Calculations on Pca2₁ HfO$_{2}$ with 12.5% Sc on cation sites, compensated by vacancies on 3.12% of O sites (polar-phase (001) in-plane lattice, ε$_{∥}$ = +2%, this phase in its lowest-energy epitaxial orientation, single quasirandom Hf$_{28}$Sc$_{4}$O$_{62}$ supercell) with r2SCAN+rVV10 yield a Bader charge of Sc (average) of 2.12 e, a Bader charge of Hf (average) of 2.73 e and a Bader charge of O (average) of -1.37 e.
With r2SCAN+rVV10, we obtain for the tetragonal polymorph of ZrO$_{2}$ (P42/nmc) with 12.5% of its cation sites taken by Sc and 6.25% by W (cell and ions relaxed to zero stress, single Zr$_{26}$Sc$_{4}$W$_{2}$O$_{64}$ SQS cell) a Bader charge of Sc (average) of 2.14 e, a Bader charge of Zr (average) of 2.70 e, a Bader charge of W (average) of 3.14 e and a Bader charge of O (average) of -1.33 e.